Formula & System & Functional & Remark & Shift in the out-of-plane dipole per cell relative to the pre-step surface (positive toward vacuum, after reaction and loss of any volatile product) [e Å] \\
\hline
Si0.5Ge0.5(100)-(2×1), with one H on each dimer atom & etch step (*Ge)2(*SiH)Ge• + CF3I(g) → (*Ge)2(*SiH)GeI + CF3(g) (the dangling bond taking I from CF3I), 1.22 nm² cell & r2SCAN+rVV10 & one random arrangement of the alloy & -0.19 \\